Calculated properties

Pd2InSn2 in Pmmn, No. 59 by r2SCAN meta-GGA -> first-neighbor distance r(Pd–Sn) 2.79 Å, first-neighbor distance r(Pd–In) 2.81 Å
Sr6RhIr in Amm2 by r2SCAN+rVV10 -> Sr 4d contribution to N(E_F) in states per eV per Sr atom 0.51, Rh 4d contribution to N(E_F) in states per eV per Rh atom 0.31, Ir 5d contribution to N(E_F) in states per eV per Ir atom 0.29
C17H11LaO11 in P-1, No. 2 by r2SCAN+rVV10 -> B/G ratio 1.85, longitudinal speed of sound 4.09 km/s, shear wave velocity 2.29 km/s, mean sound speed 2.55 km/s, θ_D 354 K, κ_min 1.0 W m⁻¹ K⁻¹
Y5NiGa2 in Pbam, No. 55 by r2SCAN meta-GGA -> width of the energy range where the principal components of Re ε differ in sign 0.00 eV, absorptive part ε_2 of the interband dielectric function averaged from 800 to 2500 nm 35
Pd3Bi in I4/mmm, No. 139 by r2SCAN meta-GGA -> average volume per atom 17.3 Å³/atom
MgTaPd14 in P4/mmm, No. 123 by r2SCAN meta-GGA -> 5d orbital population per Ta atom (occupied states) 3.5, DOS-weighted average of E − E_F over occupied Ta 5d states -3.50 eV, 4d orbital population per Pd atom (occupied states) 9.3, DOS-weighted average of E − E_F over occupied Pd 4d states -2.69 eV
Rh5Zn2InB2 in P4/mbm, No. 127 by r2SCAN meta-GGA -> reflectance (λ = 450 nm) 47 %, reflectance (λ = 550 nm) 49 %, reflectance (λ = 633 nm) 49 %, reflectance (λ = 650 nm) 49 %
TiAuZn4 in P6/mmm, No. 191 by r2SCAN meta-GGA -> free-carrier plasma energy without interband screening 3.74 eV, lowest-energy plasmon 13.87 eV, α_s (opaque sample) 44 %, fraction of daylight transmitted by a 10-nm-thick film 32 %, absorptive part ε_2 of the interband dielectric function averaged from 800 to 2500 nm 34
Y5RhSe4 in I4/mmm, No. 139 by r2SCAN meta-GGA -> real part of the dielectric function at 633 nm 0.26, absorptive part ε_2 of the complex permittivity for 633 nm light 5.3
CaHg4F10 in I4/m, No. 87 by r2SCAN+SOC -> energy separation of the spin-split valence bands 0.00 meV, spin-splitting parameter α of the valence band 0.00 eV Å, CB spin splitting 0.00 meV, conduction band spin splitting parameter α_c 0.00 eV Å
InSnBi2 in Fm-3m, No. 225 by r2SCAN+rVV10 -> 5s orbital population per In atom (occupied states) 1.5, DOS-weighted average of E − E_F over occupied In 5s states -4.54 eV, 5p orbital population per In atom (occupied states) 1.6, 5s orbital population per Sn atom (occupied states) 1.8, DOS-weighted average of E − E_F over occupied Sn 5s states -6.44 eV, 5p orbital population per Sn atom (occupied states) 2.2
InGaSiF6 in P3m1, No. 156 by HSE06 hybrid DFT -> calculated min. direct gap 5.24 eV, calculated E_g^SOC 5.18 eV